When chlorine diffusion along the CSL heterointerface of Mo(110) and Ru(0001) (15:16 coincidence cell, rotation angle 24.7°, Ru strained by 3% and 0.9%) is calculated with RPBE (remark: the same calculation in r2SCAN missed its lab check; an idealized interface), the E_m of the Cl–vacancy complex on Mo sites, ∥ [-111] is 1.97 eV, the E_m of the Cl–vacancy complex on Mo sites, ∥ [1-12] is 1.97 eV, the migration activation energy E_m of interstitial(cy) Cl parallel to [-111] is 1.13 eV and the migration activation energy E_m of interstitial(cy) Cl parallel to [1-12] is 1.13 eV.